Calculated properties

compound & space group & case & method & remark & result \\
\hline
B2 PdCu & - & DFT-r2SCAN optimised crystal structure & PBEsol + Boltzmann transport with a constant mean free path & the same calculation in r2SCAN missed its lab check; the mean Hall coefficient's sign depends on the scattering that is assumed & low-field Hall coefficient R$_0$ at T = 295 K 1.70 ×10⁻¹⁰ m³/C \\
gas-phase dissociation AlHMeCl → AlHMe + Cl & - & - & CCSD(T)//ωB97X-D3(BJ) & not checked against measurements & dissociation energy at 0 K 5.21 eV \\
SiH$_2$CH$_3$ on the silicon-terminated PtSi(011) surface, Miller index referred to axes b < a < c & - & - & RPBE//rev-vdW-DF2 & the same calculation in rev-vdW-DF2 missed its lab check & formation energy referenced to gas-phase CH$_4$, SiH$_4$ and H$_2$ -0.23 eV \\
YPt2Sn & P63/mmc & r2SCAN structure & PBEsol + Boltzmann transport with a constant mean free path & the same calculation in r2SCAN missed its lab check; so anisotropic that a polycrystal's value can lie far from the mean & apparent charge-carrier density from the modulus of the mean Hall constant at 295 K 2.24 ×10²² cm⁻³; carrier Hall mobility normalised to a mean free path of 1 nm at 295 K 1.93 cm²/(V s) \\
the 180° domain wall on (21-30) in wurtzite GaP & - & an IDB* with a kink every 2½ cells, whose step moves those kinks & LDA on r2SCAN+rVV10 geometries & not checked against measurements & domain wall energy per unit area 295.7 mJ/m²; energy barrier for domain-wall motion by one step, per unit area 195.2 mJ/m² \\
In-Ga-Zn oxide (amorphous, 1:1:2 metal atomic ratio) & - & O atom (bonded to 2 Ga and 1 Zn; 2.62 Å from the defect) at interstitial H (charge -1; as a hydroxyl; nearest metals Zn at 2.5 Å, Zn at 2.6 Å, Ga at 2.9 Å, In at 3.4 Å and Ga at 3.5 Å) & LAK on r2SCAN geometries & such values missed their lab check; a learned potential made the glass; metals trap two of the electrons, and in HSE06 such forms are almost never as stable as charge +1 & ¹⁷O quadrupolar coupling constant C_Q -4.04 MHz \\
gas-phase reaction CrCp2 + HF → CrCpF + CpH & - & - & CCSD(T)//PBE0-D3(BJ) & not checked against measurements; a ground state's spin is unsure; the program warned about an electronic state & heat of reaction at 298 K (ΔH, negative if exothermic) 29.9 kJ mol⁻¹ \\
the gas-phase dissociative ionization e⁻ + ZnMe(CH2SiMe3) → Zn(CH2SiMe3)⁺ + CH3 + 2 e⁻ & - & - & ωB97M-V//ωB97X-D3(BJ) & not checked against measurements & minimum energy thermochemically required for the reaction at 0 K 10.07 eV \\
In-Ga-Zn oxide (amorphous, 1:3:2 metal atomic ratio) & - & Zn atom (neighbours O at 1.93, 2.05 and 2.08 Å; nearest metal Zn at 2.82 Å; 2.65 Å from the defect) with the most spin in its sphere at an O vacancy holding one H (charge 0; as H on metal; the missing O was bonded to 2 Ga and 1 Zn; nearest metals Ga at 1.8 Å, Ga at 1.9 Å, Zn at 2.6 Å, Ga at 3.5 Å and Zn at 3.6 Å) & HSE06 on r2SCAN geometries & not checked against measurements; a learned potential made the glass; the isotropic part lacks core polarization; this form is never the stable one in HSE06 & ⁶⁷Zn isotropic hyperfine parameter A$_{iso}$ 425 MHz; smallest-magnitude principal component of the zinc-67 hyperfine interaction 415 MHz; ⁶⁷Zn hyperfine principal value (intermediate in magnitude) 416 MHz; largest-magnitude ⁶⁷Zn A-tensor principal component 446 MHz \\
monoclinic (P21/c) ZrO2 with Ba on 3.12% of the cation sites and compensating vacancies on 1.56% of the O sites & - & clamped to the polar phase's (001) plane at -3% biaxial strain, in its own lowest orientation, one quasi-random Zr31BaO63 cell & r2SCAN+rVV10 & - & average volume per cation 33.81 Å^3; in-plane film stress, averaged over the two in-plane directions (tensile > 0) -13.2 GPa \\
electron-attachment-induced cleavage of vapor-phase AsOF into neutral AsF and the atomic oxygen anion & - & - & r2SCAN-D4//ωB97X-D3(BJ) & not checked against measurements & minimum energy thermochemically required for the reaction at 0 K 4.04 eV \\
the gas-phase reaction InH2(OMe) → InH + MeOH & - & - & transition-state theory on ωB97M(2)//PBE0-D3(BJ) & not checked against measurements & log10(k∞/s⁻¹) at 200 °C -7.0; log10(k∞/s⁻¹) at 300 °C -3.4; log10(k∞/s⁻¹) at 400 °C -0.9 \\
monoclinic HfO$_2$ & No. 14 & V$_\text{O}$–Sn$_\text{Hf}$ complex, O site with Hf coordination number 3 and average bond distance 2.08 Å, supercell moment 0 μB for charge 0, 1 μB for charge -1 & r2SCAN + one-dimensional multiphonon theory with HSE06 coupling & from an extrapolated curve; near or past the s-wave limit, so it only shows fast capture; such values missed their lab check badly, and real capture can be far faster & direct multiphonon electron capture cross-section at room temperature, charge state 0 1.9e-14 cm² \\
polar orthorhombic (Pca21) ZrO2 with Gd on 6.25% of the cation sites and compensating vacancies on 1.56% of the O sites & - & clamped to the polar phase's (001) plane at -2% biaxial strain, in its own lowest orientation, one quasi-random Zr30Gd2O63 cell & r²SCAN & not checked against measurements & energy difference from the polar Pca2_1 film, E − E$_{film}$(Pca2_1) -24.3 meV per formula unit \\
isolated system of one neutral nitrogen atom and one neutral silver atom & - & zero of energy at infinitely separated atoms, lowest electronic state obtained & scalar-relativistic CCSD(T) & not checked against measurements & interaction potential at an internuclear distance of 0.15 Å 10783.1 eV; interaction potential at an internuclear distance of 0.2 Å 6313.1 eV; interaction potential at an internuclear distance of 0.25 Å 3941.0 eV; interaction potential at an internuclear distance of 0.3 Å 2572.9 eV; interaction potential at an internuclear distance of 0.35 Å 1756.6 eV; interaction potential at an internuclear distance of 0.4 Å 1250.0 eV \\
amorphous-phase Hf$_2$Si$_2$O$_5$N$_2$ & - & reaction Hf-N + NH3 → Hf-NH2 + H-N of one molecule with one Hf-N bond, one bond chosen as representative, 2.38 Å long, coordination 4 O + 2 N at the attacked Hf and 2 Si + 2 Hf at the leaving N, angles to the bond at that N 94°, 96°, 141° & transition-state theory on r2SCAN+rVV10 & not checked against measurements; a learned potential made the glass; other bonds change too; the highest of 2 saddles; no tunnelling or back reaction & log10 of the frequency factor in s⁻¹ at 25 °C, zero-point term included 13.7; log10 of the frequency factor in s⁻¹ at 400 °C, zero-point term included 13.2; log10 of the frequency factor in s⁻¹ at 900 °C, zero-point term included 13.1 \\